First-principles data

Sr replacing Hf (Sr_Hf) in baddeleyite-type hafnium dioxide (defect charge -1, electron spin 1/2, point symmetry ~C1) was studied in PBEsol on HSE06 geometries (remark: this charge is never the stable one), where its N↑ − N↓ summed over all Hf atoms equals -0.01 electrons, its N↑ − N↓ summed over all O atoms equals 1.00 electrons and its N↑ − N↓ summed over all Sr atoms equals 0.02 electrons.